Calculated properties

[r²SCAN] cubic RuSi in Pm-3m, 1/2[11-1](112) slip (remark: not checked against measurements): theoretical shear strength from the maximum slope of the γ-surface slip path, with relaxation only perpendicular to the slip plane = 21.22 GPa, generalised stacking fault energy at complete slip, with relaxation restricted to the normal direction = 1884 mJ/m²